First-principles data

With HSE06 on r2SCAN geometries, we obtain for a Ga atom (bonded to 4 O; 3.22 Å from the defect) at interstitial H (charge -1; as H on metal; nearest metals Zn at 1.8 Å, In at 2.0 Å, Ga at 2.8 Å, Ga at 3.1 Å and In at 3.2 Å) in amorphous InGaZnO₄ (a-InGaZnO₄) (remark: such values missed their lab check; a learned potential made the glass; usually not the lowest form at this charge) a quadrupole interaction constant C_Q of the ⁷¹Ga nucleus of 19.3 MHz. Calculations on the reaction ZnBr(g) + e⁻ → Zn⁺(g) + Br⁻(g) + e⁻ with B2GP-PLYP-D3(BJ)//ωB97X-D3(BJ) (remark: not checked against measurements) yield a thermochemical threshold at 0 K of 7.68 eV. Calculations on a nickel-for-titanium substitution in TiB₂ (space group P6/mmm, #191) with optB86b-vdW on r2SCAN geometries (remark: not checked against measurements; may not be converged with the cell's size) yield a dissolution energy of Ni with elemental bulk Ni and Ti as reference states of 4.58 eV. Calculations on the band of the antisymmetric Hf-O stretch of O bonded to three Hf (mixed with the bend of OH bonded to three Hf; skeletal bend at Hf bonded to three Cl and three O; the 2nd highest in wavenumber of 3 such; one mode per cell) at the reacting site after the step O-H* + HfCl4 → O-HfCl3* + HCl on hydroxylated monoclinic HfO2(001), with 7.6 bridging OH per nm² (1.1 nm² cell) with rev-vdW-DF2 (remark: such values missed their lab check in r2SCAN+rVV10; the product may have lower forms; less sure, as it couples to atoms that were held) yield a wave number (harmonic) of 579 cm-1. With HSE06, we obtain for wurtzite Al₀.₈₃Sc₀.₁₇N doped with 8.33% Y on the cation sites (cell and ions relaxed to zero stress, single Al₃₆Sc₈Y₄N₄₈ SQS cell) (remark: the same calculation in r2SCAN+rVV10 missed its lab check) a high-frequency dielectric constant perpendicular to the c axis of 4.65 and an out-of-plane optical dielectric constant (parallel to c) of 4.83. With r2SCAN, we obtain for intergranular diffusion of Ni along the Σ5 (210)[001] symmetrical tilt boundary in fcc Ag (remark: this method missed its lab check; may depend on the cell's width) an energy change on segregation from the lowest-energy site in bulk Ag (negative if energetically favourable) of -0.29 eV. With LDA, we obtain for zinc blende GaN with Zn on 18.8% of the cation sites and compensating vacancies on 6.25% of the N sites (stress-free, one quasi-random Ga39Zn9N45 cell) (remark: not checked against measurements) a relative energy (wurtzite phase = 0) of 27.0 meV per formula unit. Calculations on the etch step CH3F(g) → CH3 (on 1 O) + F (on 1 Ir) (CH3F breaking its C-F bond) on clean IrO₂(110) slab (cell area 1.20 nm²) with r2SCAN+rVV10 (remark: a structure isn't fully relaxed) yield a q_TS(Ir) of the reacting atom (Bader) of 1.87 e, a q_TS(O) of the reacting atom (Bader) of -0.84 e, a q_TS(C) of the reacting atom (Bader) of 0.13 e and a q_TS(F) of the reacting atom (Bader) of -0.60 e. Calculations on gaseous [(CuI)2]⁺ (doublet, cation of: copper monoiodide dimer) with ωB97X-D3(BJ) yield a ZPE of 0.059 eV. With r2SCAN+rVV10, we obtain for an F atom (in C4F6; bonded to C, and to Ti of the surface; one of 2 alike) of reacted octafluorocyclobutane (split into C4F6 (on Ti) and 2 × F (on Ti)) on pristine TiN (100) facet (θ = 0.86 nm⁻²) (remark: other products may be lower) a d_F-C of 1.38 angstrom, an adsorbate–surface F–Ti bond length of 2.40 angstrom and a vertical position with respect to the top non-H surface atom prior to adsorption of 2.3 angstrom. With r2SCAN, we obtain for extra H atom at an interstitial site near the amorphous Al₂O₃/amorphous In₃GaZn₂O₈ interface (on the a-In₃GaZn₂O₈ side, 0.5 Å from interface 1, bonds: 1 O at charge +1, 1 In and 1 Zn at charge -1) (remark: one site in one model; shallow levels aren't counted; its depth differs with its charge) a thermodynamically stable charge state for all Fermi levels in the gap of amorphous In₃GaZn₂O₈ of 1 e. Calculations on O_N substitutional defect at the 180° DW on (101̄0) in wz-AlN (zigzag inversion domain boundary (IDB*), charge state q = +1, one defect per 185 Å² of wall, planar wall motion) with r2SCAN on r2SCAN+rVV10 geometries (remark: not checked against measurements) yield a clean-wall barrier for an equal wall area of 6.017 eV. Calculations on the technetium–cadmium neutral-atom pair in isolation (spin treatment: unrestricted, state: lowest found) with scalar-relativistic r2SCAN yield a net number of unpaired spins at a separation of 0.8 Å of 3, a net number of unpaired spins at a separation of 0.9 Å of 3, a net number of unpaired spins at a separation of 1 Å of 3, a net number of unpaired spins at a separation of 1.1 Å of 3, a net number of unpaired spins at a separation of 1.2 Å of 3 and a net number of unpaired spins at a separation of 1.3 Å of 3. With harmonic transition-state theory on RPBE//rev-vdW-DF2, we obtain for the CuAl₂(001) surface reaction Al(CH₃)₂ClI* → Al(CH₃)₂Cl* + I* (θ phase, Al-terminated slab, 8.2 at./nm² of preadsorbed Cl) (A = 1.46 nm²) (remark: the surface itself rearranges; the layer rearranges into a higher form than its reference, and a lower one may exist; only an estimate, as no saddle converged) a log10 k_fwd (s⁻¹) at 200 °C of 13.0, a log10 k_fwd (s⁻¹) at 300 °C of 13.1, a log10 k_fwd (s⁻¹) at 400 °C of 13.1 and a log10(k_rev/s⁻¹) at 300 °C, per site at unit coverages of 8.8. With scalar-relativistic LDA, we obtain for the neon–silver neutral-atom pair in isolation (lowest-energy state found, with respect to the isolated atoms) (remark: not checked against measurements) an interatomic potential at 1.1 Å of 48.93 eV, an interatomic potential at 1.2 Å of 30.82 eV, an interatomic potential at 1.3 Å of 19.33 eV, an interatomic potential at 1.4 Å of 12.13 eV, an interatomic potential at 1.5 Å of 7.624 eV and an interatomic potential at 1.6 Å of 4.813 eV. Calculations on an O atom (of a hydroxyl; neighbours In at 2.24 Å (which has 6 O), In at 2.31 Å (5 O), In at 2.33 Å (6 O); H at 0.982 Å; 0.98 Å from the defect) at interstitial H (charge -1; as a hydroxyl; nearest metals In at 2.4 Å, In at 2.6 Å, In at 2.6 Å, Ga at 2.7 Å and In at 3.0 Å) in amorphous In-Ga-Zn-O (In:Ga:Zn = 5:1:3) with LAK ΔSCF on r2SCAN geometries (remark: a learned potential made the glass; the structure isn't a minimum in HSE06; it may ionize in a larger cell; metals trap two of the electrons, and in HSE06 such forms are almost never as stable as charge +1; without the cell's charged background, about 0.2 eV higher per unit of positive charge) yield an O 1s chemical shift in binding energy, referenced to the average of all O sites in the defect-free film of 1.20 eV. Calculations on gaseous Al(OH2) (name: aquaaluminium) with ωB97X-D3(BJ) (remark: a structure keeps a stray imaginary mode; the neutral has a lower form) yield an interatomic distance d(Al-O) of 2.220 angstrom. Calculations on rutile-type TiO₂ with 1 substitutional Al on the Ti sublattice and 1 interstitial H per 8-formula-unit cell (lowest-energy config. found, (001) film, ε_biaxial = +2%, SG P1) with r2SCAN+rVV10 (remark: not checked against measurements) yield an effective coordination number of Ti of 5.6, a maximum atomic displacement of Ti relative to its ideal position of 0.25 angstrom, a maximum atomic displacement of O relative to its ideal position of 0.20 angstrom, a mean H–X distance (X = bonded atom) of 0.977 angstrom, a shortest H bond length of 0.977 angstrom and an effective coordination number of H of 1. Calculations on a hafnium-for-magnesium substitution in periclase (MgO) (ground-state structure at each charge state q) with r2SCAN (remark: the supercell may bias an open shell's anisotropy; not checked against measurements) yield a min. slope of formation energy vs. (001) biaxial tensile strain across orientational variants of the defect, q = +1, E_F = VBM of -158 meV/%, a (dE_f/dε_∥)_max over orientations, (001) biaxial strain, tension positive, q = +1, E_F = E_VBM of -108 meV/%, a minimum ∂E_form/∂ε over orientations, uniaxial tension along [110] with lateral relaxation, charge state +1, Fermi level at E_v of -75 meV/% and an upper limit over orientations of the formation energy vs. tensile strain slope, uniaxial stress along [110], charge +1, Fermi energy at the valence band edge of -51 meV/%. With CCSD(T)//ωB97X-D3(BJ), we obtain for the gas-phase dissociative ionization e⁻ + PEt3 → PEt2⁺ + C2H5 + 2 e⁻ (remark: not checked against measurements) a thermochemical threshold at 0 K of 10.49 eV. Calculations on an O atom (bonded to 3 Ga; 2.74 Å from the defect) at an O vacancy holding one H (charge -1; as H on metal; the missing O was bonded to 3 Ga; nearest metals Ga at 1.3 Å, Ga at 1.6 Å, Ga at 2.6 Å, Ga at 3.5 Å and Ga at 3.5 Å) in amorphous Ga₂O₃ (a-Ga₂O₃) with r2SCAN (remark: such values missed their lab check; a learned potential made the glass; metals trap two of the electrons, and in HSE06 such forms are almost never as stable as charge +1) yield a ¹⁷O quadrupolar coupling constant C_Q of 6.44 MHz and an asymmetry parameter of the nuclear quadrupole interaction of 0.25. With optB88-vdW//rev-vdW-DF2, we obtain for *CH₃CH₂CH₂CH₂ → *CH₃CH₂CH₂CH + *H on the Al/Sc-terminated Al₃Sc(111) facet (remark: not checked against measurements) a reaction energy with each species adsorbed separately of -0.34 eV. With RPBE//rev-vdW-DF2, we obtain for AlH₂(N(CH₃)₃)(ads) → AlH(N(CH₃)₃)(ads) + H(ads) on W(110) (remark: this method puts whole depositions too far uphill) a reaction energy with each species adsorbed separately of -0.22 eV. Calculations on a single Sn-for-Si substitution 1.9 Å under the mixed Co–Si termination of CoSi₂(110) with rev-vdW-DF2 (remark: this method missed its lab check on pure metals) yield a ΔE_sub for host + α-Sn(s) → Sn-substituted host + Si(s) of 1.55 eV and an energy change on moving the impurity to this site from an equivalent site 3.8 Å below the surface of -0.07 eV. With harmonic transition-state theory on optB88-vdW//rev-vdW-DF2, we obtain for CH₂CH* → CH₂* + CH* on Ni-terminated δ-Ni₂Si(100) (lattice parameters b < a < c) (remark: the same calculation in rev-vdW-DF2 missed its lab check on barriers) a log10 k_fwd (s⁻¹) at 200 °C of -1.1, a log10 k_fwd (s⁻¹) at 300 °C of 1.3, a log10 k_fwd (s⁻¹) at 400 °C of 3.1 and a log10(k_rev/s⁻¹) at 300 °C, per site at unit coverages of 7.9. Calculations on the gas-phase ion-pair formation e⁻ + Se(tBu)Cl → Se(tBu)⁺ + Cl⁻ + e⁻ with PBE0-D3(BJ)//ωB97X-D3(BJ) (remark: not checked against measurements) yield a thermochemical threshold at 0 K of 7.57 eV. Calculations on the gas-phase reaction GeCl3(NEt2) → GeCl3(NHEt) + C2H4 with transition-state theory on r2SCAN-D4//PBE0-D3(BJ) (remark: not checked against measurements) yield a log10 of the HPL rate constant k∞ in s⁻¹ at 200 °C of -16.7, a log10 of the HPL rate constant k∞ in s⁻¹ at 300 °C of -11.4 and a log10 of the HPL rate constant k∞ in s⁻¹ at 400 °C of -7.7. Calculations on polar Pca2₁ ZrO₂ containing Mg on 3.12% of cation sites together with compensating O-site vacancies on 1.56% of O sites (polar-phase (111) in-plane lattice, ε_∥ = -3%, this phase in its lowest-energy epitaxial orientation, single quasirandom Zr₃₁MgO₆₃ supercell) with LDA (remark: not checked against measurements) yield a film energy relative to the polar orthorhombic phase (Pca2_1) film of -0.1 meV per formula unit. Calculations on the Σ19 (116)[1-10] symmetric tilt grain boundary in CsCl-type RhAl with LAK + Landauer transport (remark: the same calculation in r2SCAN missed its lab check on pure metals' clean boundaries) yield an AR of 2.56 fΩ m², a mean reflection coefficient for electrons of 53.2 % and a Landauer conductance per unit area of 0.2078 ×10¹⁵ S/m². With PBE0-D3(BJ)//ωB97X-D3(BJ), we obtain for the reactant complex of the gas-phase silylation GaF3 + SiH2Cl2 → Ga(SiHCl2)F2 + HF (singlet) (remark: not checked against measurements) an enthalpy minus the summed enthalpies of the isolated reactants, all at 298 K of -54.2 kJ mol⁻¹. Calculations on W_1 on monolayer MoSe₂ (without surface reaction) with PBEsol (remark: the same calculation in r2SCAN+rVV10 missed its lab check; rests on an intact structure that is metastable against reacting with the surface) yield an adatom adsorption energy vs. free atom, sign chosen so that positive means bound of 1.94 eV. Calculations on the complex formed by an aluminum vacancy defect and a germanium-for-aluminum substitution in alpha-Al₂O₃ (space group R3̄c, #167) (charge 0, spin 1, about C1 symmetry, nucleus: Al with 6 O at 1.79 to 2.04 Å, 1.94 Å from the atom with the most spin, mean of 2 alike) with PBEsol on HSE06 geometries (remark: the ground state is unsure; the isotropic part lacks core polarization) yield an isotropic hyperfine parameter a for ²⁷Al of -7.08 MHz and a ²⁷Al anisotropic hyperfine constant b (A∥ = a + 2b) of 0.49 MHz.